{"formula": "Cd5ZnS3Te3", "sg": "#8", "case": "neutral S(Te) (site 3 of 3), 36-atom supercell, elemental reference states", "xc": "HSE06 hybrid DFT", "remark": "doubtful: it includes the strain energy of another functional's geometry", "formation energy E_f [eV]": -0.29}
{"formula": "Nb3Zn", "sg": "Pm-3n", "case": "neutral C interstitial, 32-atom cell, Zn-rich", "xc": "SOGGA", "remark": "doubtful: it includes the strain energy of another functional's geometry", "formation energy E_f [eV]": 0.43}
{"formula": "Ni6InSb", "sg": "#187", "case": "neutral In(Ni) (site 2 of 2), 24-atom supercell, elemental reference states", "xc": "r2SCAN+rVV10", "formation energy E_f [eV]": 1.17}
{"formula": "CoNiGe4", "sg": "#69", "case": "neutral Vac(Ni), 24-atom supercell, elemental reference states", "xc": "GGA-PBEsol", "formation energy E_f [eV]": 0.96}
{"formula": "Ti4Fe3Pd", "sg": "#123", "case": "neutral Vac(Fe) (site 2 of 3), 32-atom supercell, elemental reference states", "xc": "r2SCAN+rVV10", "remark": "doubtful: it includes the strain energy of another functional's geometry", "formation energy E_f [eV]": 1.40}
{"formula": "Ti2Co3Al3", "sg": "P4mm", "case": "neutral Co vacancy (next to 2 Al, 6 Co and 4 Ti), 32-atom cell, from the pure elements", "xc": "PET-OMat-S (machine-learned potential)", "formation energy E_f [eV]": 1.44}
{"formula": "BeCdZn2S4", "sg": "#8", "case": "neutral Vac(S) (site 6 of 8), 32-atom supercell, elemental reference states", "xc": "r2SCAN meta-GGA", "formation energy E_f [eV]": 3.42}
{"formula": "Lu2GeSiO7", "sg": "#8", "case": "neutral Vac(Lu), 33-atom supercell, elemental reference states", "xc": "GGA-PBEsol", "formation energy E_f [eV]": 14.53}
{"formula": "Sn2Pt2S7Te", "sg": "#8", "case": "neutral Vac(S) (site 5 of 5), 24-atom supercell, elemental reference states", "xc": "GGA-PBEsol", "formation energy E_f [eV]": 2.05}
{"formula": "Hf3ZrS6Se2", "sg": "#156", "case": "neutral Vac(S) (site 3 of 6), 48-atom supercell, elemental reference states", "xc": "SevenNet-l3i5+D3(BJ) (machine-learned potential)", "formation energy E_f [eV]": 3.84}
{"formula": "Ga5As3Sb2", "sg": "#119", "case": "neutral Vac(Sb), 30-atom supercell, elemental reference states", "xc": "SCAN+rVV10", "remark": "doubtful: it includes the strain energy of another functional's geometry", "formation energy E_f [eV]": 2.91}
{"formula": "Ga3P2As", "sg": "#21", "case": "neutral Vac(P) (site 2 of 3), 24-atom supercell, elemental reference states", "xc": "r2SCAN meta-GGA", "formation energy E_f [eV]": 3.73}
{"formula": "RuPt4NiGe4", "sg": "#38", "case": "neutral Vac(Pt) (site 2 of 2), 30-atom supercell, elemental reference states", "xc": "SevenNet-0 (machine-learned potential)", "formation energy E_f [eV]": 0.78}
{"formula": "MgHf3Pd4", "sg": "#123", "case": "neutral N(i), 32-atom supercell, elemental reference states", "xc": "GGA-PBEsol", "formation energy E_f [eV]": -1.82}
{"formula": "La2ZnGe", "sg": "#225", "case": "neutral H(i), 32-atom supercell, elemental reference states", "xc": "r2SCAN+D3(BJ)", "formation energy E_f [eV]": -0.16}
{"formula": "AuAlS2", "sg": "P2/c", "case": "neutral Al vacancy, 32-atom cell, from the pure elements", "xc": "HSE06 hybrid DFT", "remark": "doubtful: it includes the strain energy of another functional's geometry", "formation energy E_f [eV]": 6.41}
{"formula": "Ca2Au2AsSb", "sg": "#156", "case": "neutral Vac(Ca) (site 1 of 2), 24-atom supercell, elemental reference states", "xc": "PET-MAD-S 1.6 (machine-learned potential)", "formation energy E_f [eV]": 3.38}
{"formula": "Sc4BBrCl4", "sg": "C2/m", "case": "neutral Sc vacancy (next to 1 B and 5 Cl), 30-atom cell, from the pure elements", "xc": "BEEF-vdW", "remark": "doubtful: it includes the strain energy of another functional's geometry", "formation energy E_f [eV]": 1.50}
{"formula": "PdCu4Sb", "sg": "F-43m", "case": "neutral N interstitial, 24-atom cell, from the pure elements", "xc": "rev-vdW-DF2", "remark": "doubtful: it includes the strain energy of another functional's geometry", "formation energy E_f [eV]": 1.84}
{"formula": "ZrTi7C4", "sg": "#6", "case": "neutral Vac(C) (site 1 of 3), 36-atom supercell, elemental reference states", "xc": "r2SCAN meta-GGA", "formation energy E_f [eV]": 2.99}
{"formula": "Y2Cu2Ga", "sg": "#12", "case": "neutral Vac(Y), 35-atom supercell, elemental reference states", "xc": "HSE06 hybrid DFT", "remark": "doubtful: it includes the strain energy of another functional's geometry", "formation energy E_f [eV]": 1.73}
{"formula": "HfTi5Nb2N8", "sg": "#139", "case": "neutral Vac(Nb), 32-atom supercell, elemental reference states", "xc": "PET-MAD-S 1.6 (machine-learned potential)", "formation energy E_f [eV]": 1.58}
{"formula": "YPt9Ga2", "sg": "#123", "case": "neutral Vac(Pt) (site 2 of 4), 24-atom supercell, elemental reference states", "xc": "HSE06 hybrid DFT", "remark": "doubtful: it includes the strain energy of another functional's geometry", "formation energy E_f [eV]": 1.32}
{"formula": "Mg2PbSnSe4", "sg": "Pmm2", "case": "neutral Se vacancy (site 1 of 4), 32-atom cell, from the pure elements", "xc": "HSE06 hybrid DFT", "formation energy E_f [eV]": 2.99}
{"formula": "InBiO4", "sg": "#13", "case": "neutral Vac(O) (next to 2 Bi and 1 In), 24-atom supercell, elemental reference states", "xc": "LAK", "remark": "doubtful: it includes the strain energy of another functional's geometry", "formation energy E_f [eV]": 2.10}
{"formula": "Co3Pd", "sg": "#123", "case": "neutral Vac(Pd), 32-atom simulation cell, Co-rich chemical potentials", "xc": "PET-OMat-S (machine-learned potential)", "formation energy E_f [eV]": 1.57}
{"formula": "YPtAu2", "sg": "I-4m2", "case": "neutral Pt-on-Y antisite, 36-atom cell, from the pure elements", "xc": "r2SCAN-L", "remark": "doubtful: it includes the strain energy of another functional's geometry", "formation energy E_f [eV]": 2.92}
{"formula": "TaMo3CN3", "sg": "P3m1", "case": "neutral C-on-N antisite (site 2 of 3), 32-atom cell, from the pure elements", "xc": "vdW-DF3-opt2", "remark": "doubtful: it includes the strain energy of another functional's geometry", "formation energy E_f [eV]": 0.92}
{"formula": "Ti3Pt4Si4", "sg": "C2/m", "case": "neutral Ti vacancy (14-fold site), 33-atom cell, from the pure elements", "xc": "r2SCAN meta-GGA", "formation energy E_f [eV]": 1.61}
{"formula": "Cs4H3Br", "sg": "#47", "case": "neutral Vac(Br), 32-atom supercell, elemental reference states", "xc": "GGA-PBEsol", "formation energy E_f [eV]": 4.03}
{"formula": "PdAg", "sg": "#187", "case": "neutral Ag(Pd), 36-atom simulation cell, Pd-rich chemical potentials", "xc": "r2SCAN meta-GGA", "formation energy E_f [eV]": 0.14}
{"formula": "V2MoFe", "sg": "#123", "case": "neutral Mo(V), 32-atom supercell, elemental reference states", "xc": "GGA-PBEsol", "formation energy E_f [eV]": 0.69}